Simulation summary

DFT (r2SCAN) gives $\mathrm{Ni_{Ge}}$ in germanium (Ge) (electrically neutral) (remark: rough, as its electronic state depends on the k-points) a Ni self-force constant along the softest principal axis of 9.5 eV/Å², a middle eigenvalue of the on-site force-constant matrix of Ni of 9.5 eV/Å² and a maximum principal value of the onsite force-constant tensor Φ$_{ii}$ of the nickel atom of 14.1 eV/Å².